First-principles data

In₃BP₃As (space group Amm2) / revTPSS (remark: doubtful: it includes the strain energy of another functional's geometry) / ΔH_f: 0.05 eV per atom
TaVAl (space group Imma) / HSE06 hybrid DFT (remark: doubtful: it includes the strain energy of another functional's geometry) / ΔH_f: -0.29 eV per atom